Calculated properties

[EAM (force field)] NiW in R-3m: B0 = 136 GPa
[MACE-MPA-0 (machine-learned potential)] gamma′-Fe4C: B0 = 231 GPa
[MACE-MPA-0 (machine-learned potential)] cubic In2CuO4 in Fd-3m: B0 = 110 GPa
[GGA-PBE] rhombohedral CdPbS2 in R-3m: B0 = 62 GPa
[LDA] simple cubic arsenic: B0 = 94 GPa [observed: As (R-3m): bulk modulus = 59 GPa]
[GGA-PBEsol] tetragonal Al2Ga3InP6 in P-4m2: B0 = 82 GPa
[PET-MAD-S 1.6 (machine-learned potential)] hexagonal In2TlNaC2 in P-6m2: B0 = 46 GPa
[MACE-MPA-0 (machine-learned potential)] monoclinic MnPd2Co in Cm: B0 = 137 GPa
[MACE-MPA-0 (machine-learned potential)] MgZnO2 in Pmn21: B0 = 125 GPa
[PET-OMat-S (machine-learned potential)] B2 PdCu in Pm-3m: B0 = 151 GPa
[PET-MAD-S 1.6+D3(BJ) (machine-learned potential)] trigonal AlGaInP3 in P3m1, fixed InGaAlAs3 cell: B0 = 49 GPa
[PBE+D3(BJ)] Al2AsBi in P3m1: B0 = 54 GPa
[PET-OMAD-S (machine-learned potential)] cubic Sc3BSn in Pm-3m: B0 = 84 GPa
[GGA-PBEsol] In2NP in P-4m2: B0 = 91 GPa
[PET-OMAD-S (machine-learned potential)] trigonal VNbTaN3 in P3m1: B0 = 310 GPa
[GGA-PBEsol] cubic rubidium hafnium chloride in Fm-3m, fixed Cs2HfCl6 cell: B0 = 10 GPa
[PET-OMat-S (machine-learned potential)] NbHf3O8 in P2/m: B0 = 207 GPa
[MACE-MPA-0 (machine-learned potential)] orthorhombic Al2RhCo in Imm2: B0 = 196 GPa
[r²SCAN] InGaPSb in R3m, at 3 GPa: B0 = 74 GPa
[LDA] cubic zinc(II) selenide in Fm-3m: B0 = 99 GPa [observed: ZnSe (cubic, F-43m): bulk modulus = 59.5 GPa (single crystal, 298 K, from single-crystal elastic constants at constant E)]
[r2SCAN+D3(BJ)] hexagonal phosphorus triiodide in P6_3: B0 = 8 GPa
[RPBE] hexagonal SnNaP in P6_3mc: B0 = 24 GPa
[SevenNet-0 (machine-learned potential)] monoclinic MoPAs in Cm: B0 = 141 GPa
[PET-OMAD-S (machine-learned potential)] hexagonal NbMoN2 in P-6m2: B0 = 320 GPa